Simulation summary

[r2SCAN] AlZn3Ca3 (space group C2/m): shear modulus μ = 21.7 GPa, modulus of elasticity in tension = 55.4 GPa, negative ratio of transverse to axial strain = 0.28, density = 3.36 g/cm^3, incompressibility K = 42.0 GPa, universal anisotropy = 1.1
[r2SCAN] ZnCu2SiSe3S (space group Cm): shear modulus μ = 33.0 GPa, modulus of elasticity in tension = 86.4 GPa, negative ratio of transverse to axial strain = 0.31, density = 5.02 g/cm^3, incompressibility K = 75.6 GPa, universal anisotropy = 0.74
[r2SCAN] KCoAu3C6N6 (space group P312): shear modulus μ = 11.5 GPa, modulus of elasticity in tension = 31.1 GPa, negative ratio of transverse to axial strain = 0.35, density = 4.50 g/cm^3, incompressibility K = 18.0 GPa, universal anisotropy = 12; vs observed: density = 4.48 g/cm³ (trigonal, single crystal, measured density)
[r2SCAN] AlZn6PtBa2 (space group R-3m): shear modulus μ = 19.2 GPa, modulus of elasticity in tension = 51.9 GPa, negative ratio of transverse to axial strain = 0.35, density = 6.55 g/cm^3, incompressibility K = 58.4 GPa, universal anisotropy = 3.6
[r2SCAN+rVV10] HgAs2 (space group C2/m): shear modulus μ = 16.4 GPa, modulus of elasticity in tension = 43.2 GPa, negative ratio of transverse to axial strain = 0.31, density = 8.06 g/cm^3, incompressibility K = 31.4 GPa, universal anisotropy = 4.0
[r2SCAN] Ba2Zn2P2O (space group C2/m): shear modulus μ = 36.5 GPa, modulus of elasticity in tension = 91.4 GPa, negative ratio of transverse to axial strain = 0.25, density = 5.33 g/cm^3, incompressibility K = 60.4 GPa, universal anisotropy = 0.40
[r2SCAN+rVV10] C7H7BrN2O (space group P21): shear modulus μ = 5.0 GPa, modulus of elasticity in tension = 13.4 GPa, negative ratio of transverse to axial strain = 0.35, density = 1.91 g/cm^3, incompressibility K = 14.0 GPa, universal anisotropy = 6.8
[r2SCAN] Ni3Ca4C5 (space group C2/m): shear modulus μ = 35.4 GPa, modulus of elasticity in tension = 93.5 GPa, negative ratio of transverse to axial strain = 0.32, density = 3.54 g/cm^3, incompressibility K = 86.0 GPa, universal anisotropy = 3.1